Simulation summary

Compound & System & Method & Remark & a-axis soft-mode frequency [1/cm] & Soft-mode frequency along the b axis [1/cm] & Soft phonon frequency for polarization along c [1/cm] & Relative weight of the soft mode in the phonon part of the permittivity (E ∥ a) & Soft-mode share of the b-axis lattice permittivity & Ratio of the soft-mode dielectric strength to the ionic permittivity along c \\
\hline
a (001) superlattice of rock-salt MgO and BeO & 3 and 1 cation planes in turn, stress-free, space group Pmc21, pseudocubic axes a ≤ b & LDA & the same calculation in r2SCAN+rVV10 missed its lab check; functionals give different space groups & 302 & 309 & 176 & 0.22 & 0.27 & 0.84 \\